ωB97M-V/SMD//B3LYP-D4 gives the wet-etch step in which H2SO4 in water breaks the W-O bond of the WO3 cluster model WO2(OH)-OWO2OH (3 further explicit waters, etchant at 1 mol/L, its parts already together, a path on which the metal first binds the new group) (remark: this method missed its lab check; includes the metal's uptake of water; the metal may hold too few waters; forms with a further bridge, which can be much lower, were left out) a reactant complex (RC) electronic energy relative to infinitely separated reactants of -109.1 kJ/mol, a relative electronic energy of TS1 (W–O bond forming, separated reactants = 0) of -104.6 kJ/mol, an E_el(INT1, bond intact, new non-water group on the metal) − E_el(separated reactants) of -128.3 kJ/mol, an E_elec of the W–O bond-forming transition state TS2 relative to the sum of the isolated reactant energies of -104.8 kJ/mol, an electronic energy ΔE of intermediate 2 measured from the isolated reactants, with the bond retained and a new non-aqua ligand on the metal of -129.5 kJ/mol and a third-step (W–O bond scission) transition-state electronic energy relative to the reactants at infinite separation of -87.6 kJ/mol.
ωB97M-V/SMD//B3LYP-D4 gives the OH⁻-induced splitting of the Si–N bond of the water-solvated silicon nitride cluster Si(OH)3-NHSiH3 (4 further explicit waters, etchant at 1 mol/L, associative path) (remark: this method missed its lab check) a reactant complex (RC) electronic energy relative to infinitely separated reactants of -85.5 kJ/mol, a TS1 electronic energy relative to infinitely separated reactants (Si-O bond forming, H transferring) of -34.3 kJ/mol, an electronic energy of INT1 (adduct) relative to the isolated reactants of -73.6 kJ/mol, a ΔE(TS2, H transfer) relative to separated reactants of -34.3 kJ/mol, a ΔE_el(separated reactants → adduct IM2) of -49.5 kJ/mol and an electronic energy at the third saddle point (breaking Si···N bond, transfer of H) with the separated reactants taken as zero of -44.3 kJ/mol.
ωB97M-V/SMD//B3LYP-D4 predicts that the aqueous reaction of H3PO4 with GeF3-NH2 (a model cluster for the oxidised surface of germanium nitride) that breaks the Ge–N bond (3 further explicit waters, etchant at 1 mol/L, associative path) (remark: this method missed its lab check) has a reactant complex (RC) electronic energy relative to infinitely separated reactants of -33.0 kJ/mol, a TS1 electronic energy relative to infinitely separated reactants (Ge-O bond forming, H transferring) of -29.9 kJ/mol, an electronic energy of INT1 (adduct) relative to the isolated reactants of -123.0 kJ/mol, an E_elec of the Ge–O bond-forming transition state TS2 relative to the sum of the isolated reactant energies of -106.3 kJ/mol, a ΔE_el(separated reactants → adduct IM2) of -172.0 kJ/mol and a third-transition-state electronic energy relative to separated reactants, Ge-N scission with 3 H transfers of -77.3 kJ/mol.
ωB97M-V/SMD//B3LYP-D4 predicts that Si–O bond cleavage by aqueous HF2⁻ in the low-k organosilicate cluster model Si(CH3)(OH)2-OSiH3 (1 further explicit water, etchant at 1 mol/L, associative path) (remark: this method missed its lab check; with so few waters the separated reactants lie too high, so the etchant seems too reactive) has a reactant complex (RC) electronic energy relative to infinitely separated reactants of -47.0 kJ/mol, a relative electronic energy of TS1 (Si–F bond forming, separated reactants = 0) of -5.9 kJ/mol, an electronic energy of the adduct intermediate relative to the separated reactants of -24.0 kJ/mol, an electronic energy of the second transition state (Si–O bond breaking with hydrogen transfer) with respect to the isolated reactants of -15.8 kJ/mol and an E_el(product complex) − E_el(separated reactants) of -56.4 kJ/mol.
ωB97M-V/SMD//B3LYP-D4 predicts that hydrolytic cleavage of the silicon–oxygen bond of the SiO2 model compound Si(OH)2F-OSiH3 by H2O in an aqueous medium (2 further explicit waters, in pure water, associative path) (remark: this method missed its lab check) has a reactant complex (RC) electronic energy relative to infinitely separated reactants of -47.5 kJ/mol, a relative electronic energy of TS1 (Si–O bond forming, separated reactants = 0) of -23.0 kJ/mol, an electronic energy of INT1 (adduct) relative to the isolated reactants of -30.8 kJ/mol, a ΔE(TS2, H transfer) relative to separated reactants of -5.5 kJ/mol, a ΔE_el(separated reactants → adduct IM2) of -7.0 kJ/mol and a ΔE(TS3, H transfer) relative to isolated reactants of -7.4 kJ/mol.
ωB97M-V/SMD//B3LYP-D4 gives the Si-C bond of Si(OH)3-C6H5 cleaved by water in aqueous solution (a cluster model of an as-made or plasma-treated low-k film) (3 further explicit waters, in pure water, direct path with no adduct) (remark: this method missed its lab check) a reactant complex (RC) electronic energy relative to infinitely separated reactants of -47.5 kJ/mol, a ΔE_el of the TS relative to the separated reactants, concerted Si-O formation, Si-C breaking and 4 H transfers of 115.8 kJ/mol and an E_el(product complex) − E_el(separated reactants) of -134.6 kJ/mol.
ωB97M-V/SMD//B3LYP-D4 predicts that the aqueous cleavage of the Zr-O bond of ZrF3-OSi(OH)3 (a cluster model of a silicate of Zr) by HF2⁻ (3 further explicit waters, etchant at 1 mol/L, a path on which the metal first binds the new group) (remark: this method missed its lab check; includes the metal's uptake of water; the metal may hold too few waters; forms with a further bridge, which can be much lower, were left out) has a reactant complex (RC) electronic energy relative to infinitely separated reactants of -159.9 kJ/mol, a TS1 electronic energy relative to infinitely separated reactants (Zr-F bond forming, H transferring) of -133.0 kJ/mol, an E_el(INT1, bond intact, new non-water group on the metal) − E_el(separated reactants) of -177.0 kJ/mol, a relative electronic energy of TS2 (Zr-F forming and H transfer) vs. separated reactants of -146.4 kJ/mol, an electronic energy ΔE of intermediate 2 measured from the isolated reactants, with the bond retained and a new non-aqua ligand on the metal of -191.4 kJ/mol and a ΔE(TS3, H transfer) relative to isolated reactants of -192.0 kJ/mol.
ωB97M-V/SMD//B3LYP-D4 gives the SiH(SiH3)2-H + H2O2 reaction (aqueous Si-H oxidation, cluster model of Si) (no further explicit waters, etchant at 1 mol/L, one-step oxidation) (remark: this method missed its lab check) a reactant complex (RC) electronic energy relative to infinitely separated reactants of -12.0 kJ/mol, an electronic energy of the transition state relative to the separated reactants (Si-O forms, H-O forms, Si-H breaks and O-O breaks) of 127.5 kJ/mol and an E_el(product complex) − E_el(separated reactants) of -435.7 kJ/mol.